Simulation summary

## NaVSi₂O₆ pyroxene
r2SCAN+U results
V spin moment: 1.52 μB

## layered LiVO₂ in R3̄m, #166
r2SCAN+D3 results
V spin moment: 1.39 μB

## D022 VNi₃
vdW-DF-cx results
V spin moment: 0.00 μB
Ni spin moment: 0.00 μB